Calculated properties

The etch reaction InF3(s) + 2 PEt3(g) → InF3(PEt3)2(g) of bulk solid InF3 (space group R-3c) was studied in ωB97M-V//r²SCAN+rVV10 (remark: only r2SCAN+rVV10 has a lab check's verdict), where its ΔE_rxn per atom removed (overall reaction) equals 0.57 eV.

The band of the Mo-O stretch of O bonded to Mo (the lower in wavenumber of 2 such; one mode per cell) at the reacting site after the step O-H* + O-MoO2Cl* → (O)2MoO2* + HCl (earlier: MoO2Cl2 binds at O-H and loses Cl as HCl) on a-InGaZnO4 surface at a coverage of 6.9 OH/nm² (computational cell 1.2 nm² in area) was studied in PBEsol (remark: not checked against measurements; one small patch, and a learned potential made the glass; the product may have lower forms), where its IR intensity per cell with the field normal to the surface equals 75 km/mol.

An In atom (neighbours O at 2.07, 2.11, 2.22 and 2.32 Å; H at 1.97 Å; nearest metal In at 3.33 Å; 1.97 Å from the defect) at an O vacancy holding one H (charge -1; as H on metal; the missing O was bonded to 4 In; nearest metals In at 2.0 Å, In at 2.3 Å, In at 2.3 Å, In at 2.3 Å and In at 3.6 Å) in amorphous oxide of In and Ga in the atomic ratio 3:1 was studied in r²SCAN ΔSCF (remark: not checked against measurements; a learned potential made the glass; it may ionize in a larger cell; metals trap two of the electrons, and in HSE06 such forms are almost never as stable as charge +1; without the cell's charged background, about 0.2 eV higher per unit of positive charge), where its EB(In 3d) − ⟨EB(In 3d, defect-free film)⟩ equals 0.51 eV.

A free-standing (0001) nanofilm (thickness 0.89 nm) of Re (space group P6_3/mmc, hexagonal) (4-layer slab) was studied in RPBE on rescaled r²SCAN geometries (remark: this method missed its lab check on elements' work functions), where its work function equals 4.88 eV.

Within harmonic transition-state theory on optB88-vdW//rev-vdW-DF2, the reaction Mo(CH2CHCH2)Cp(CO)2* → Mo(cyclo[CCHCHCHCH])(CH2CHCH2)(CO)2* + H* on Mo(321) precovered with 10.8 H per nm² (slab area 1.67 × 10⁻¹⁴ cm² per cell) (remark: the same calculation in rev-vdW-DF2 missed its lab check on clean surfaces' barriers; an adsorbate's ring lies on the surface, and has nearly left its metal; the barrier may be too high, as the path starts above the reactants' lowest state; the barrier may be too low, as DFT didn't follow the whole path; may be too fast, as any rise to the separated fragments isn't counted) is found to have a log10 kf(200 °C) in s⁻¹ of 7.2, a log10 kf(300 °C) in s⁻¹ of 8.5 and a log10 kf(400 °C) in s⁻¹ of 9.4.

Co occupying the Al sublattice at the Σ9 (221)[1-10] symmetric tilt boundary of CsCl-structured RuAl (boundary loaded with 1.25 solute atoms per nm²) was studied in PBEsol + Landauer transport (remark: the same calculation in r2SCAN missed its lab check on pure metals' clean boundaries; what a magnetic solute adds depends strongly on the functional; the functionals differ on the solute's moment; may not be converged), where its spin-up areal resistance equals 1.91 fΩ m² and its spin-resolved specific resistance (spin down) equals 2.13 fΩ m².

The band of the wag of H bonded to B and Ge (mixed with the rock of BH2 bonded to two Ge; twist of BH2 bonded to two Ge; one mode per cell) at the reacting site after the step B2H6(g) → BH3* + BH3(g) (at the two atoms of one dimer (bare Ge and bare Ge)) on otherwise H-covered Ge(001)-2×1 (2.6 nm² cell) was studied in r²SCAN+rVV10 (remark: not checked against measurements; the product may have lower forms), where its IR intensity per cell with the field normal to the surface equals 0.0 km/mol.

Within RPBE on rescaled r²SCAN geometries, an unsupported nanowire of diameter 0.6 nm with its axis along [100], made of AlSc (space group Pm-3m, cubic) (periodic Al3Sc2 cell of 5 atoms, current parallel to the wire, at 300 K) (remark: not checked against measurements; functionals differ widely on its moments) is found to have a Sharvin conductance at a Fermi-level offset of -0.2 eV of 0.977 G₀, a Sharvin conductance at a Fermi-level offset of -0.1 eV of 1.92 G₀, a Sharvin conductance at a Fermi-level offset of +0.1 eV of 2.23 G₀ and a Sharvin conductance at a Fermi-level offset of +0.2 eV of 2.96 G₀.

Within HSE06 on r²SCAN geometries, an O atom (bonded to 2 Ga and 1 Zn; 3.03 Å from the defect) at interstitial H (charge +1; as a hydroxyl; nearest metals Ga at 2.4 Å, Zn at 2.5 Å, Zn at 2.5 Å, Ga at 2.6 Å and Ga at 2.8 Å) in amorphous Ga-Zn oxide (Ga:Zn = 5:1) (remark: such values missed their lab check; a learned potential made the glass) is found to have a C_Q(¹⁷O) of 5.99 MHz.

The band of the antisymmetric Mo-Cl stretch of Cl bonded to Co and Mo (one mode per cell) at the reacting site after the step MoCl5 → MoCl4* + Cl* on bare Co(0001) (0.8 nm² cell) was studied in r²SCAN+rVV10 (remark: the product may have lower forms), where its average bond length for the stretching mode equals 2.410 angstrom, its Cartesian interatomic force constant along the bond equals 6.6 eV/Å² and its relative contribution of the named vibration to the band equals 73 %.

A Li–Hf defect pair (Li_{Al}–Hf_{Al}) in AlN (charge 0, spin 1/2, about C1 symmetry, nucleus: N with 4 Al at 1.88 to 1.90 Å, 2.91 Å from the atom with the most spin) was studied in PBEsol on HSE06 geometries, where its ¹⁴N isotropic hyperfine coupling constant equals 1.82 MHz, its ¹⁴N anisotropic hyperfine constant b (A∥ = a + 2b) equals 2.56 MHz and its atomic spin population (Voronoi partitioning) equals 0.048 electrons.

Within DD-RSH-CAM, Ta at the Al position in ordered Ga0.5Al0.5Sb (space group P-4m2, tetragonal) (chemically ordered alloy) is found to have a closest tantalum–antimony distance, charge state +1 of 2.71 angstrom, a Ta displacement from the ideal lattice site, charge state +1 of 0.04 angstrom, a closest tantalum–antimony distance, charge state 0 of 2.72 angstrom and a Ta displacement from the ideal lattice site, charge state 0 of 0.03 angstrom.

Within DD-r²SCAN, Mg at the Ge position in quartz-type GeO2 (spin-polarized, total moment 0 μB at charge state 0 and 1 μB at charge state -1, not the lowest-energy structure but a metastable one at charge state 0) (remark: it has rearranged away from the named sites) is found to have a (-1/0) CTL above the VBM of 2.85 eV and a (-1/0) CTL below the CBM of 4.97 eV.

Within r²SCAN on rescaled PBEsol geometries, a free-standing (111) nanofilm (thickness 1.4 nm) of Ni (space group Fm-3m, cubic) (7-monolayer film, J ∥ [1-21], 300 K) (remark: not checked against measurements) is found to have a ballistic conductance per unit width of 25.4 G₀/nm, a ballistic electrical conductance divided by cross-section area of 1.40 ×10¹⁵ S/m², a conductance per unit cross section relative to bulk in the ballistic limit of 0.833, a conductivity ratio σ/σ_bulk assuming equal, constant relaxation times of 0.920 and a percentage of ballistic conductance carried by majority-spin electrons of 38 %.

an excess Ir atom in non-crystalline SrTiO3 (defect charge +2, EF at mid-gap, mean over cells (lowest-energy site in each)) was studied in PBEsol on r²SCAN geometries (remark: not checked against measurements; a learned potential made the glass), where its solution energy referenced to bulk Ir equals 2.50 eV and its E_sol vs. isolated Ir atom equals -5.87 eV.

Within rev-vdW-DF2, SiHCH3 on (110)-oriented tetragonal MoSi2 with a mixed Mo/Si terminating layer is found to have a nearest-neighbour distance from adsorbate Si to surface Si of 2.28 angstrom, a smallest bond length between Si of the adsorbate and Mo of the surface of 2.62 angstrom, a smallest bond length between H of the adsorbate and Mo of the surface of 1.83 angstrom, a carbon–hydrogen bond length in the adsorbate of 1.10 angstrom, a carbon–silicon bond length in the adsorbate of 1.88 angstrom and a silicon–hydrogen bond length in the adsorbate of 1.81 angstrom.